Within r2SCAN+rVV10 with HSE06 band edges, lithium on the cadmium site (Li_Cd) in CdS (cadmium(II) sulfide) (space group P6_3mc, no. 186) (Wyckoff position 2b at (1/3, 2/3, 0.83), growth conditions that minimize the defect formation energy) is found to have an E_f(q = +1, EF = E_VBM) of 1.10 eV, an E_f(q = 0, EF = E_VBM) of 1.17 eV and an E_f(q = -1, EF = E_VBM) of 1.51 eV.